GGA-PBEsol gives Cu substituting for Mg in MgRu2Al3 in P4/mmm (1 in 9) (remark: doubtful) an electronic DOS in a window of about ±0.4 eV centered on the Fermi energy of 0.309 states/eV per atom.
GGA-PBEsol gives SnPbMgSe3 in No. 156 an elastic constant C44 of 40.78 GPa, a Poisson's ratio (Voigt–Reuss–Hill average) of 0.283, a polycrystalline P-wave velocity of 3.864 km s⁻¹, an isotropic aggregate VS of 2.125 km s⁻¹ and an elastic-constant Debye temperature TD of 240.7 K.